monoclinic Cs2CuVS4 (cesium copper vanadium sulfide) (#15) by r2SCAN+rVV10 => magnetic moment 0.00 μB per atom
MoSi2-type Ti2Pd by DFT (r2SCAN) => magnetic moment 0.00 μB per atom
tetragonal Lu-Mg-Ga compound Lu2MgGa2 (#127) by DFT (r2SCAN) => magnetic moment 0.00 μB per atom
monoclinic YO(OH) by r2SCAN+rVV10 => magnetic moment 0.00 μB per atom
CaW2O7 (R-3m) by DFT (PBE) => magnetic moment 0.00 μB per atom
orthorhombic CsCuTe4 (cesium copper telluride) (#58) by r2SCAN+rVV10 => magnetic moment 0.00 μB per atom
Rb2K2V2O7 (C2/m) by DFT (r2SCAN) => magnetic moment 0.00 μB per atom
tetragonal NbO(PO4) (#85) by DFT (r2SCAN) => magnetic moment 0.00 μB per atom
orthorhombic Sc-Co-Al compound ScCoAl (#63) by DFT (PBE) => magnetic moment 0.00 μB per atom
NaMn2N3 (C2/m) by DFT (r2SCAN) (remark: the magnetic order is undecided) => magnetic moment 0.00 μB per atom
orthorhombic Sr2Si5 (strontium silicide) (#38) by DFT (r2SCAN) => magnetic moment 0.00 μB per atom
tetragonal BeClF (#82) by r2SCAN0 => magnetic moment 0.00 μB per atom